Calculated properties

We ran r²SCAN on a (001)-oriented surface of tetragonal intermetallic Ir<sub>3</sub>Ga<sub>4</sub>Al (space group P-4n2, tetragonal) and found that its surface energy σ is 1.97 J/m2.
We ran r²SCAN on the (10-1) surface of Cs3Ag (space group P21/m) and found that its surface energy σ is 0.08 J/m2.
We ran r²SCAN on a (10-17)-oriented surface of rhombohedral B2 Hf1 O6 Sr1 (space group R-3, rhombohedral) (remark: perhaps lowered by a distortion) and found that its surface energy σ is 0.83 J/m2.
We ran r²SCAN on a (310)-oriented surface of cubic intermetallic Fe<sub>3</sub>Pt (space group Pm-3n, cubic) and found that its surface energy σ is 2.27 J/m2.
We ran r²SCAN on a (010)-oriented surface of orthorhombic Co<sub>3</sub>P (cobalt phosphide) (space group Cmcm, orthorhombic) and found that its surface energy σ is 1.75 J/m2.
When the (10-2) surface of TlSbP2S6 (space group P21) is calculated with r²SCAN, the surface energy σ is 0.14 J/m2.
When the (02-21) surface of Cu14Zn9Si3 (space group R3m) is calculated with r²SCAN, the surface energy σ is 1.36 J/m2.
We ran r2SCAN+rVV10 on a (110)-oriented surface of cubic ZnRh<sub>2</sub>Se<sub>4</sub> (zinc rhodium selenide) (space group Fd-3m, cubic) (remark: may be polar) and found that its surface energy σ is 1.05 J/m2.
We ran r²SCAN on the (210) surface of Be2GeO4 (space group Pnma) and found that its surface energy σ is 0.80 J/m2.
When a (012)-oriented surface of orthorhombic HgCl<sub>2</sub> (mercury chloride) (space group Pnnm, orthorhombic) is calculated with r²SCAN, the surface energy σ is 0.07 J/m2.
We ran r²SCAN on a (121)-oriented surface of tetragonal Al2 As4 Be1 Si1 (space group I-4, tetragonal) and found that its surface energy σ is 0.98 J/m2.
When a (111)-oriented surface of tetragonal Mg1 O6 Pt1 Te1 (space group P4<sub>2</sub>nm, tetragonal) is calculated with r²SCAN (remark: may be polar), the surface energy σ is 1.70 J/m2.
We ran r²SCAN on the (103) surface of CaRh2As2 (space group I4/mmm) and found that its surface energy σ is 0.54 J/m2.
When the (100) surface of Tl2Ta3NbO11 (space group C2/c) is calculated with r²SCAN, the surface energy σ is 0.79 J/m2.
We ran r2SCAN+rVV10 on a (001)-oriented surface of triclinic intermetallic Ag<sub>3</sub>CdIn<sub>4</sub> (space group P1, triclinic) (remark: perhaps lowered by a distortion) and found that its surface energy σ is 0.63 J/m2.
We ran GGA-PBEsol on a (201)-oriented surface of orthorhombic LiPd<sub>3</sub>H<sub>4</sub> (lithium palladium hydride) (space group Pbam, orthorhombic) and found that its surface energy σ is 0.87 J/m2.